Relaxed structures from a DFT study of a Si vacancy near the interface of ZrO2/SiO2 on Si(001)

They can include metastable forms and reference structures, such as a clean host or a free molecule. Learned potentials proposed many of the starting structures, and made any amorphous part.

A periodic cell (H4O130Si121Zr33, charge -1, net moment 1 μB), relaxed in r2SCAN:
288
Lattice="10.8885 0 0 0 10.8885 0 1.0815 -0.3679 38.1182" pbc="T T T"
O 2.843 2.733 0.136
O 8.303 8.115 0.195
Si 4.026 3.854 0.3
Si 9.448 9.27 0.291
Si 1.586 1.733 0.43
Si 1.988 7.042 0.405
Si 4.084 9.379 0.43
Si 7.188 6.973 0.512
Si 7.501 1.795 0.588
Si 9.169 3.574 0.617
Si 2.813 0.049 1.624
Si 0.226 8.145 1.564
Si 8.468 0.018 1.739
Si 5.661 2.777 1.665
Si 3.02 5.458 1.741
Si 8.295 5.383 1.804
Si 5.616 8.193 1.756
Si 0.09 2.762 1.865
Si 4.255 1.377 2.988
Si 9.764 6.791 3.013
Si 1.514 9.533 3.015
Si 1.544 4.156 3.088
Si 4.329 6.803 3.149
Si 7.013 9.57 3.066
Si 9.769 1.299 3.213
Si 6.912 4.103 3.169
Si 5.608 0.027 4.4
Si 2.911 2.735 4.391
Si 2.894 8.19 4.403
Si 8.381 8.16 4.386
Si 8.329 2.709 4.46
Si 0.193 5.489 4.456
Si 0.239 10.837 4.511
Si 5.633 5.463 4.551
Si 1.589 1.372 5.808
Si 6.957 1.365 5.8
Si 4.233 4.079 5.815
Si 9.711 4.096 5.797
Si 1.542 6.849 5.798
Si 7.039 6.832 5.83
Si 4.261 9.546 5.782
Si 9.711 9.496 5.806
Si 8.335 -0.011 7.124
Si 11.083 2.731 7.147
Si 2.884 5.47 7.14
Si 2.926 0.017 7.186
Si 5.608 2.725 7.162
Si 8.375 5.452 7.198
Si 5.635 8.191 7.153
Si 11.069 8.166 7.182
Si 9.695 1.353 8.478
Si 1.544 4.117 8.508
Si 6.972 4.076 8.519
Si 4.254 6.815 8.5
Si 1.537 9.534 8.531
Si 6.997 9.546 8.521
Si 4.28 1.378 8.558
Si 9.729 6.824 8.571
Si 5.665 0.017 9.893
Si 11.024 -0.009 9.864
Si 8.324 2.675 9.853
Si 2.92 2.789 9.873
Si 5.601 5.45 9.857
Si 11.097 5.456 9.904
Si 2.911 8.177 9.886
Si 8.336 8.19 9.909
Si 1.516 1.394 11.129
Si 9.651 4.095 11.155
Si 6.965 6.788 11.215
Si 4.313 9.529 11.225
Si 6.977 1.363 11.311
Si 4.319 4.087 11.292
Si 1.572 6.823 11.287
Si 9.666 9.565 11.314
Si 2.946 0.103 12.441
Si 10.995 2.707 12.463
Si 8.182 5.294 12.522
Si 5.65 8.146 12.628
Si 11.03 8.162 12.619
Si 5.813 2.875 12.669
Si 2.998 5.506 12.656
Si 8.279 -0.01 12.769
Si 1.492 4.08 13.742
Si 9.558 6.745 13.847
Si 1.586 9.633 13.761
Si 4.328 1.39 13.883
Si 9.582 1.552 13.993
Si 4.42 6.788 14.132
Si 6.937 9.419 14.187
Si 2.635 2.538 15.042
Si 10.873 5.263 15.058
Si 0.454 0.309 15.159
Si 3.247 8.748 15.225
Si 5.04 10.424 15.218
Si 8.487 3.313 15.332
O 7.21 4.387 15.336
Si 8.027 7.618 15.448
Si 6.361 5.815 15.452
O 1.565 1.427 15.611
O 9.812 4.19 15.766
H 0.752 5.977 16.109
O 3.111 3.342 16.388
H 5.322 -0.055 16.629
O 8.118 2.322 16.588
O 11.111 10.345 16.556
O 2.403 8.694 16.685
O 5.523 5.674 16.871
O 8.688 7.872 16.987
Si 1.191 9.431 17.497
Si 2.664 3.448 17.931
Si 7.896 2.763 18.12
O 1.133 4.029 18.082
O 10.069 5.917 18.093
O 6.526 3.621 18.196
Si 5.418 4.792 18.208
Si 9.701 7.489 18.201
O 11.08 8.34 18.17
O 2.741 1.987 18.62
O 9.301 3.461 18.6
O 3.884 4.35 18.552
Si 10.572 4.498 18.689
O 1.894 10.334 18.66
O 7.537 1.486 19.019
Si 2.082 0.815 19.503
O 5.918 5.707 19.453
O 8.976 7.744 19.676
O 0.603 1.354 19.941
O 6.712 10.086 20.039
Si 7.597 0.547 20.309
O 10.822 4.727 20.274
O 9.187 0.245 20.522
O 2.96 0.57 20.848
Si 6.408 5.211 20.91
Si 10.449 1.045 21.11
O 7.865 4.564 21.131
Si 9.213 8.003 21.262
Zr 6.011 8.801 21.35
O 5.337 4.134 21.522
O 10.407 8.952 21.611
O 7.125 1.214 21.7
O 6.39 6.656 21.669
O 3.303 5.738 21.757
Zr 9.772 4.479 21.859
O 10.061 2.408 21.967
O 4.165 8.218 21.99
O 9.358 6.606 22.138
O 7.884 8.599 22.1
O 2.884 3.133 22.199
O 1.571 7.646 22.243
Si 3.937 4.34 22.269
O 11.135 0.287 22.379
Si 3.045 7.156 22.473
O 5.383 10.292 22.627
Zr 3.174 1.007 22.768
O 11.336 4.816 23.221
Zr 0.71 9.21 23.182
Zr 7.621 6.636 23.436
O 2.606 9.947 23.352
Zr 6.618 0.853 23.593
O 4.909 1.933 23.654
O 1.66 1.796 23.831
O 3.898 4.551 23.929
O 6.502 4.999 23.945
Zr 10.47 1.528 24.031
O 8.895 4.876 24.03
O 8.45 1.988 24.094
O 3.366 7.17 24.141
Zr 1.885 3.814 24.234
O 5.914 7.612 24.181
Zr 4.465 9.191 24.22
Zr 10.461 6.016 24.839
O 11.503 7.824 24.774
O 10.661 10.59 24.821
O 8.773 7.471 24.891
O 6.28 10.141 24.953
Zr 7.559 3.612 25.15
Zr 5.058 5.918 25.104
O 3.758 0.285 25.188
O 11.016 3.075 25.335
O 6.611 1.67 25.629
O 1.412 5.453 25.579
Zr 4.561 2.192 25.804
O 2.74 3.016 26.002
O 5.622 3.998 26.074
Zr 2.168 7.299 26.14
O 3.75 8.737 26.142
O 6.738 6.257 26.454
O 8.621 9.768 26.63
O 3.788 6.007 26.652
O 9.811 5.99 26.722
Zr 6.822 -0.229 26.852
Zr 8.323 7.588 26.897
Zr 10.544 10.404 26.905
O 1.501 0.776 26.993
O 1.316 9.118 27.008
Zr 3.067 10.452 27.029
O 9.953 1.454 27.144
O 8.032 3.737 27.059
Zr 0.965 2.728 27.246
O 4.746 0.886 27.469
O 6.497 8.83 27.692
Zr 6.529 4.899 28.037
O 10.004 7.958 28.138
O 1.898 6.846 28.199
O 7.301 1.119 28.319
O 10.426 3.919 28.336
O 2.276 3.746 28.456
Zr 8.93 2.47 28.558
O 4.925 3.668 28.621
Zr 3.387 5.455 28.654
O 8.054 6.18 28.697
Zr 9.992 5.868 28.897
O 5.235 6.388 29.005
O 2.842 9.65 29.015
O 10.642 10.339 29.025
Zr 0.869 8.518 29.136
Zr 5.626 1.858 29.362
O 0.886 1.873 29.524
Zr 5.793 8.331 29.548
O 7.325 3.447 29.568
O 5.432 10.502 29.84
O 3.728 1.496 30.031
O 11.07 6.968 30.284
Zr 2.346 2.954 30.372
O 9.257 1.846 30.47
O 2.867 5.107 30.538
O 7.411 8.213 30.551
Zr 3.609 10.351 30.696
Zr 10.901 0.479 30.771
O 9.571 4.646 30.919
O 4.451 8.479 31.092
O 0.984 9.379 31.056
O 5.859 2.485 31.426
Zr 7.935 3.239 31.588
O 1.961 0.886 31.789
O 1.061 3.673 31.874
Si 7.716 8.406 32.127
O 3.532 3.384 32.237
Si 10.589 4.506 32.156
O 7.075 4.944 32.246
Zr 11.182 7.901 32.344
O 9.181 7.859 32.398
O 9.881 0.055 32.476
O 2.428 7.218 32.453
O 7.451 9.951 32.507
Si 4.847 2.593 32.7
Zr 2.535 5.18 32.666
O 7.824 1.699 32.829
O 11.236 5.83 32.803
O 6.521 7.585 32.949
O 3.19 9.844 32.898
Si 8.409 0.232 33.125
O 4.267 1.115 33.077
Si 2.748 0.489 33.179
O 4.742 5.937 33.169
Zr 4.084 7.971 33.186
O 9.762 3.609 33.269
Si 6.389 5.935 33.288
O 5.451 3.31 34.036
O 11.197 8.736 34.145
O 1.918 0.79 34.495
O 2.42 5.206 34.626
O 8.259 0.058 34.745
O 7.202 5.822 34.693
Si 9.983 3.443 34.929
O 3.406 7.609 35.032
O 11.509 2.889 35.26
O 8.786 2.507 35.441
O 9.251 7.469 35.429
O 3.485 2.542 35.505
O 9.642 4.915 35.489
Si 1.954 1.958 35.633
Si 5.113 2.796 35.568
Si 10.741 8.148 35.575
O 6.197 1.565 35.709
Si 8.486 6.059 35.675
Si 2.424 6.451 35.661
Si 7.81 1.24 35.757
O 11.807 6.985 35.931
O 5.435 3.803 36.807
O 10.793 9.231 36.808
O 1.861 1.263 37.09
O 2.846 5.873 37.115
O 7.849 5.999 37.163
O 8.156 0.778 37.252
H 5.81 9.577 37.33
H 10.732 3.614 37.4
O 4.083 7.875 38.066

A periodic cell (H4O130Si121Zr33, charge +2), relaxed in r2SCAN:
288
Lattice="10.8885 0 0 0 10.8885 0 1.0815 -0.3679 38.1182" pbc="T T T"
O 2.871 2.673 0.198
Si 4.048 3.8 0.296
O 8.337 8.054 0.269
Si 9.471 9.218 0.293
Si 1.597 1.682 0.416
Si 2.013 6.989 0.381
Si 4.12 9.332 0.443
Si 7.209 6.914 0.514
Si 7.524 1.749 0.569
Si 9.197 3.524 0.623
Si 2.831 -0.006 1.635
Si 0.254 8.085 1.574
Si 5.683 2.717 1.677
Si 3.033 5.4 1.744
Si 8.482 10.855 1.741
Si 8.314 5.317 1.826
Si 5.642 8.132 1.776
Si 0.107 2.697 1.879
Si 4.283 1.309 2.997
Si 9.797 6.723 3.021
Si 1.543 9.464 3.025
Si 1.571 4.086 3.091
Si 7.045 9.505 3.074
Si 9.791 1.228 3.22
Si 6.94 4.025 3.19
Si 4.348 6.736 3.153
Si 2.937 2.666 4.405
Si 2.916 8.115 4.422
Si 8.414 8.094 4.398
Si 5.634 10.84 4.416
Si 8.351 2.623 4.481
Si 0.218 5.41 4.473
Si 0.261 10.762 4.523
Si 5.652 5.395 4.562
Si 1.617 1.294 5.815
Si 6.998 1.259 5.827
Si 4.268 4 5.831
Si 9.737 4.008 5.81
Si 1.578 6.758 5.817
Si 7.071 6.756 5.832
Si 9.75 9.412 5.83
Si 4.297 9.46 5.799
Si 2.953 -0.069 7.192
Si 0.21 2.634 7.16
Si 5.652 2.641 7.165
Si 2.927 5.386 7.171
Si 8.397 5.371 7.205
Si 0.209 8.066 7.204
Si 5.668 8.1 7.18
Si 8.371 10.767 7.175
Si 4.334 1.286 8.548
Si 9.73 1.257 8.517
Si 1.562 4.029 8.509
Si 7.006 3.989 8.532
Si 4.308 6.72 8.542
Si 1.579 9.433 8.536
Si 9.745 6.722 8.593
Si 7.054 9.399 8.581
Si 2.935 2.666 9.836
Si 5.702 -0.084 9.896
Si 8.372 2.629 9.878
Si 5.658 5.343 9.911
Si 11.118 5.362 9.916
Si 2.963 8.098 9.905
Si 11.053 10.746 9.877
Si 8.364 8.012 10.018
Si 1.59 1.249 11.097
Si 9.736 3.978 11.222
Si 7.08 1.242 11.305
Si 4.276 4.025 11.288
Si 1.584 6.751 11.264
Si 4.379 9.443 11.253
Si 6.99 6.583 11.399
Si 9.704 9.437 11.353
Si 11.094 2.516 12.442
Si 2.995 -0.005 12.458
Si 5.472 2.42 12.482
Si 2.896 5.383 12.656
Si 5.707 8.089 12.687
Si 11.122 8.087 12.661
Si 8.35 -0.103 12.792
Si 8.445 5.233 12.751
Si 1.462 3.933 13.77
Si 1.624 9.589 13.815
O 7.896 4.127 13.927
Si 9.758 1.345 14.01
Si 9.777 6.711 14.028
Si 4.112 6.935 14.007
Si 4.271 1.241 14.07
Si 7.002 9.396 14.216
Si 8.879 3.293 15.02
Si 10.724 4.888 15.124
Si 2.608 2.507 15.179
Si 0.526 0.191 15.254
Si 3.217 8.781 15.32
Si 5.114 10.316 15.345
Si 8.255 7.765 15.501
Si 5.533 6.176 15.622
O 1.576 1.357 15.71
O 7.05 6.617 15.743
O 8.046 2.78 16.324
H 0.561 5.28 16.335
O 3.037 3.367 16.485
O 11.153 10.226 16.621
H 5.399 -0.14 16.741
O 2.432 8.62 16.76
O 4.949 5.59 16.955
O 8.83 8.055 16.999
Si 1.232 9.357 17.625
Si 7.829 2.894 17.954
O 6.415 3.7 18.007
O 9.998 5.934 18.03
Si 2.56 3.378 18.052
O 1.053 3.987 18.171
Si 5.234 4.734 18.335
Si 9.723 7.511 18.274
O 11.158 8.252 18.28
O 9.243 3.519 18.47
O 2.659 1.87 18.576
Si 10.496 4.545 18.735
O 1.942 10.259 18.742
O 7.488 1.554 18.778
O 3.768 4.211 18.767
O 5.855 5.715 19.432
Si 2.053 0.763 19.585
O 8.923 7.776 19.666
O 0.565 1.294 19.945
O 6.63 10.197 19.928
Si 7.502 0.678 20.172
O 10.715 4.833 20.282
O 9.09 0.375 20.404
O 2.952 0.593 20.898
Si 6.39 5.298 20.925
Si 10.351 1.094 21.096
O 7.839 4.63 21.069
Si 9.186 8.083 21.259
Zr 5.988 8.932 21.321
O 5.322 4.219 21.524
O 10.422 9.003 21.502
O 7.015 1.357 21.553
O 6.398 6.767 21.612
O 3.297 5.814 21.723
O 10.027 2.494 21.898
Zr 9.705 4.535 21.921
O 4.16 8.297 21.943
O 9.309 6.694 22.134
O 7.869 8.734 22.06
O 2.877 3.199 22.192
O 1.563 7.72 22.2
Si 3.915 4.419 22.268
O 10.945 0.318 22.391
Si 3.038 7.235 22.441
O 5.347 10.402 22.584
Zr 3.175 1.082 22.828
O 11.311 4.89 23.2
Zr 0.68 9.262 23.15
O 2.559 10.01 23.331
Zr 7.591 6.751 23.445
Zr 6.601 0.968 23.519
O 4.908 2.041 23.643
O 1.592 1.854 23.768
O 3.864 4.644 23.917
O 6.483 5.1 23.907
Zr 10.426 1.573 24.05
O 8.413 2.08 24.01
O 8.869 4.95 23.999
O 3.358 7.255 24.106
Zr 1.855 3.878 24.218
O 5.896 7.71 24.165
Zr 4.443 9.277 24.197
O 11.487 7.881 24.737
Zr 10.442 6.081 24.837
O 10.655 10.644 24.826
O 8.766 7.544 24.886
O 6.266 10.248 24.888
O 3.728 0.374 25.124
Zr 7.523 3.691 25.134
Zr 5.037 5.999 25.086
O 10.993 3.146 25.318
O 6.608 1.749 25.589
O 1.4 5.52 25.557
Zr 4.56 2.261 25.814
O 2.72 3.062 25.96
O 5.599 4.074 26.032
Zr 2.155 7.364 26.116
O 3.741 8.815 26.106
O 6.735 6.306 26.427
O 3.773 6.082 26.63
O 8.608 9.817 26.606
O 9.796 6.041 26.712
Zr 6.811 -0.179 26.806
Zr 8.308 7.646 26.9
Zr 10.528 10.451 26.901
O 1.487 0.832 26.976
O 8.012 3.787 27.036
O 1.303 9.166 26.987
Zr 3.048 10.512 27.012
O 9.937 1.507 27.109
Zr 0.946 2.782 27.229
O 4.74 0.914 27.431
O 6.489 8.88 27.662
Zr 6.517 4.949 28.023
O 9.989 8.005 28.133
O 1.883 6.894 28.176
O 7.285 1.162 28.279
O 10.407 3.962 28.323
O 2.271 3.789 28.43
Zr 8.913 2.51 28.538
O 4.924 3.684 28.569
Zr 3.367 5.506 28.629
O 8.039 6.227 28.687
Zr 9.977 5.91 28.889
O 5.221 6.426 28.979
O 2.834 9.698 28.983
O 10.639 10.384 29.013
Zr 0.862 8.559 29.121
Zr 5.624 1.891 29.345
O 0.877 1.92 29.512
Zr 5.792 8.373 29.528
O 7.315 3.485 29.555
O 5.423 10.533 29.817
O 3.725 1.529 30.011
Zr 2.346 2.99 30.347
O 11.061 7.007 30.276
O 9.241 1.872 30.449
O 2.869 5.143 30.516
O 7.403 8.241 30.541
Zr 3.6 10.381 30.674
Zr 10.898 0.518 30.756
O 9.567 4.668 30.925
O 0.992 9.412 31.039
O 4.449 8.509 31.075
O 5.866 2.5 31.418
Zr 7.936 3.26 31.574
O 1.962 0.917 31.779
O 1.071 3.709 31.861
Si 7.713 8.438 32.115
O 3.544 3.419 32.216
Si 10.595 4.532 32.154
O 7.082 4.958 32.258
Zr 11.177 7.93 32.32
O 2.43 7.247 32.444
O 9.18 7.897 32.397
O 9.886 0.077 32.461
O 7.445 9.984 32.492
Zr 2.542 5.21 32.637
Si 4.849 2.618 32.686
O 7.838 1.732 32.843
O 11.236 5.862 32.798
O 6.526 7.611 32.947
O 3.193 9.87 32.889
Si 8.414 0.255 33.106
O 4.263 1.149 33.084
Si 2.748 0.513 33.164
O 4.746 5.963 33.163
Zr 4.087 7.999 33.164
O 9.791 3.622 33.278
Si 6.392 5.962 33.283
O 5.447 3.322 34.038
O 11.208 8.728 34.155
O 1.922 0.803 34.49
O 2.421 5.203 34.611
O 8.28 0.06 34.733
O 7.2 5.842 34.702
Si 10 3.446 34.925
O 3.417 7.616 35.033
O 11.521 2.896 35.3
O 8.816 2.506 35.471
O 9.65 4.91 35.511
O 9.261 7.464 35.47
Si 1.964 1.958 35.63
O 3.499 2.535 35.55
Si 5.126 2.786 35.553
Si 2.44 6.448 35.634
Si 10.759 8.128 35.57
Si 7.83 1.238 35.736
O 6.218 1.567 35.713
Si 8.492 6.051 35.667
O 11.83 6.981 35.965
O 5.448 3.771 36.83
O 10.8 9.201 36.834
O 1.873 1.244 37.096
O 2.871 5.847 37.097
O 8.16 0.756 37.246
O 7.862 5.968 37.175
H 10.783 3.598 37.428
H 5.859 9.537 37.358
O 4.119 7.827 38.105

A periodic cell (H4O130Si121Zr33), relaxed in r2SCAN:
288
Lattice="10.8885 0 0 0 10.8885 0 1.0815 -0.3679 38.1182" pbc="T T T"
O 2.86 2.705 0.177
O 8.323 8.085 0.242
Si 4.04 3.83 0.32
Si 9.462 9.247 0.314
Si 1.594 1.711 0.444
Si 2.002 7.025 0.412
Si 7.199 6.948 0.535
Si 4.103 9.364 0.478
Si 7.51 1.777 0.604
Si 9.181 3.554 0.652
Si 0.242 8.121 1.596
Si 2.821 0.029 1.667
Si 5.673 2.754 1.704
Si 8.474 -0.005 1.763
Si 3.025 5.435 1.759
Si 8.303 5.357 1.847
Si 5.632 8.165 1.797
Si 0.102 2.732 1.894
Si 4.268 1.351 3.037
Si 1.559 4.127 3.119
Si 9.781 6.765 3.055
Si 1.528 9.504 3.06
Si 7.03 9.544 3.106
Si 9.781 1.268 3.245
Si 6.928 4.073 3.22
Si 4.335 6.773 3.182
Si 2.923 2.711 4.439
Si 8.398 8.137 4.434
Si 5.624 -0.006 4.453
Si 8.345 2.667 4.512
Si 0.21 5.453 4.501
Si 2.91 8.158 4.454
Si 5.644 5.444 4.596
Si 0.248 10.809 4.556
Si 9.721 4.063 5.849
Si 4.28 9.511 5.845
Si 1.596 1.347 5.86
Si 6.984 1.311 5.868
Si 4.261 4.045 5.862
Si 1.567 6.804 5.851
Si 7.046 6.82 5.886
Si 9.729 9.465 5.864
Si 8.356 -0.068 7.221
Si 2.942 -0.008 7.237
Si 5.637 2.689 7.213
Si 11.081 2.694 7.215
Si 2.931 5.437 7.199
Si 8.371 5.418 7.244
Si 11.08 8.119 7.229
Si 5.661 8.178 7.249
Si 1.577 4.08 8.542
Si 4.321 1.342 8.611
Si 9.694 1.318 8.575
Si 6.986 4.039 8.591
Si 4.307 6.767 8.588
Si 9.717 6.785 8.618
Si 1.554 9.49 8.563
Si 7.025 9.511 8.675
Si 11.033 -0.083 9.915
Si 2.947 2.742 9.905
Si 11.121 5.431 9.906
Si 2.952 8.159 9.917
Si 5.712 0.064 10.034
Si 8.319 2.664 9.964
Si 5.634 5.379 9.982
Si 8.341 8.075 10.062
Si 1.59 1.293 11.125
Si 9.768 4.021 11.192
Si 1.547 6.834 11.265
Si 4.372 9.484 11.27
Si 4.261 4.066 11.385
Si 9.649 9.532 11.396
Si 6.955 1.487 11.545
Si 7 6.619 11.452
Si 3.01 0.044 12.478
Si 11.086 2.561 12.457
Si 2.87 5.496 12.646
Si 8.561 5.288 12.743
Si 5.649 8.091 12.719
Si 11.111 8.184 12.663
Si 8.267 -0.027 12.854
Si 5.596 2.952 12.998
Si 1.495 3.975 13.755
Si 1.665 9.613 13.816
O 8.153 4.128 13.908
Si 4.272 1.291 14.04
Si 9.772 1.357 14.034
Si 9.848 6.769 14.04
Si 4.141 6.88 14.099
Si 6.944 9.378 14.255
Si 2.598 2.479 15.142
Si 9.037 3.337 15.077
Si 0.531 0.195 15.226
Si 10.836 4.967 15.162
Si 5.712 5.494 15.177
Si 3.224 8.743 15.319
Si 5.064 10.35 15.35
O 7.088 6.353 15.425
Si 8.155 7.618 15.435
O 1.524 1.391 15.737
H 0.715 5.395 16.342
O 8.11 2.9 16.37
O 3.032 3.346 16.451
O 11.112 10.228 16.595
O 5.244 5.143 16.695
H 5.357 -0.127 16.754
O 2.389 8.594 16.755
O 8.664 7.852 16.996
Si 1.172 9.326 17.571
Si 7.939 2.809 17.992
Si 2.618 3.352 18.012
O 9.995 5.853 18.068
O 1.12 3.969 18.209
Si 5.343 4.61 18.21
Si 9.655 7.43 18.225
O 11.061 8.228 18.204
O 6.508 3.501 18.29
O 2.696 1.841 18.561
O 9.343 3.407 18.578
O 7.683 1.374 18.703
O 3.849 4.179 18.694
O 1.86 10.219 18.733
Si 10.559 4.49 18.757
O 5.884 5.688 19.302
Si 2.041 0.733 19.526
O 8.915 7.719 19.665
O 0.572 1.31 19.919
O 6.676 10.121 19.909
Si 7.569 0.591 20.132
O 10.773 4.808 20.312
O 9.133 0.269 20.48
Si 6.38 5.268 20.803
O 2.932 0.546 20.857
O 7.836 4.62 21.042
Si 10.392 1.056 21.083
Si 9.181 8.032 21.243
Zr 5.99 8.863 21.267
O 7.034 1.307 21.489
O 5.315 4.206 21.452
O 6.372 6.718 21.544
O 10.393 8.971 21.543
O 3.278 5.783 21.708
O 10.032 2.442 21.904
Zr 9.695 4.492 21.88
O 4.158 8.263 21.956
O 7.851 8.661 22.05
O 2.876 3.168 22.149
O 9.319 6.648 22.131
Si 3.918 4.385 22.217
O 1.559 7.693 22.195
O 11.049 0.303 22.366
Si 3.031 7.199 22.432
O 5.37 10.346 22.541
Zr 3.155 1.051 22.764
Zr 0.686 9.238 23.141
O 11.301 4.849 23.192
O 2.576 9.981 23.321
Zr 6.604 0.93 23.45
Zr 7.572 6.687 23.39
O 4.903 1.987 23.586
O 1.616 1.843 23.77
O 3.876 4.594 23.879
O 6.472 5.046 23.898
Zr 10.441 1.558 24.014
O 8.416 2.036 23.991
O 8.861 4.904 23.983
O 3.346 7.209 24.098
O 5.888 7.653 24.138
Zr 1.86 3.861 24.195
Zr 4.454 9.24 24.16
O 11.472 7.861 24.732
Zr 10.43 6.056 24.8
O 10.651 10.63 24.805
O 8.732 7.494 24.851
O 6.268 10.218 24.855
O 3.733 0.345 25.12
Zr 7.521 3.648 25.115
Zr 5.028 5.957 25.07
O 10.994 3.109 25.307
O 6.597 1.72 25.548
O 1.388 5.496 25.537
Zr 4.549 2.225 25.76
O 2.722 3.05 25.952
O 5.595 4.039 26.031
Zr 2.148 7.338 26.1
O 3.735 8.787 26.079
O 6.713 6.294 26.424
O 3.763 6.05 26.617
O 8.608 9.795 26.577
O 9.789 6.027 26.686
Zr 6.815 -0.186 26.768
Zr 8.303 7.621 26.864
Zr 10.529 10.432 26.884
O 1.49 0.811 26.967
O 8.006 3.769 27.02
O 1.306 9.15 26.974
Zr 3.056 10.489 26.989
O 9.938 1.484 27.112
Zr 0.952 2.763 27.216
O 4.734 0.917 27.413
O 6.476 8.888 27.647
Zr 6.513 4.936 28.011
O 9.991 7.994 28.105
O 1.877 6.878 28.163
O 7.277 1.156 28.254
O 10.405 3.951 28.306
O 2.265 3.781 28.424
Zr 8.91 2.498 28.525
O 4.917 3.701 28.593
Zr 3.371 5.495 28.626
O 8.042 6.214 28.669
Zr 9.981 5.904 28.866
O 5.219 6.433 28.968
O 2.842 9.683 28.973
O 10.638 10.369 29.001
Zr 0.861 8.548 29.109
Zr 5.618 1.883 29.335
O 0.877 1.91 29.509
O 7.315 3.474 29.544
Zr 5.784 8.381 29.515
O 5.418 10.543 29.816
O 3.718 1.528 30.001
Zr 2.342 2.991 30.346
O 11.055 7.003 30.258
O 9.239 1.859 30.435
O 2.858 5.142 30.511
O 7.396 8.253 30.53
Zr 10.895 0.51 30.747
Zr 3.589 10.381 30.67
O 9.57 4.659 30.917
O 0.996 9.407 31.029
O 4.449 8.517 31.069
O 5.862 2.501 31.412
Zr 7.934 3.26 31.567
O 1.958 0.915 31.776
O 1.07 3.704 31.863
Si 7.714 8.439 32.105
O 3.546 3.422 32.211
Si 10.593 4.53 32.152
O 7.082 4.957 32.256
Zr 11.181 7.933 32.327
O 2.432 7.247 32.438
O 9.182 7.895 32.371
O 9.887 0.078 32.458
O 7.453 9.982 32.498
Zr 2.542 5.209 32.648
Si 4.85 2.62 32.688
O 7.841 1.73 32.825
O 11.238 5.863 32.785
O 6.53 7.609 32.935
O 3.186 9.872 32.884
Si 8.418 0.258 33.114
O 4.26 1.148 33.07
Si 2.744 0.517 33.166
O 4.749 5.967 33.16
Zr 4.086 8.001 33.167
O 9.788 3.63 33.278
Si 6.397 5.962 33.286
O 5.445 3.324 34.039
O 11.191 8.74 34.148
O 1.922 0.812 34.491
O 2.429 5.224 34.613
O 8.279 0.077 34.738
O 7.202 5.85 34.702
Si 9.999 3.458 34.934
O 3.416 7.63 35.023
O 11.521 2.904 35.291
O 3.496 2.545 35.532
O 8.807 2.519 35.455
O 9.646 4.926 35.504
O 9.254 7.477 35.455
Si 1.964 1.964 35.644
Si 5.125 2.798 35.569
Si 2.439 6.467 35.65
Si 10.749 8.149 35.58
O 6.216 1.575 35.706
Si 8.488 6.066 35.685
Si 7.83 1.252 35.757
O 11.822 6.993 35.937
O 5.447 3.785 36.833
O 10.8 9.216 36.836
O 1.877 1.256 37.102
O 2.865 5.886 37.11
O 7.859 5.992 37.183
O 8.164 0.787 37.26
H 10.744 3.609 37.44
H 5.838 9.573 37.39
O 4.103 7.864 38.108
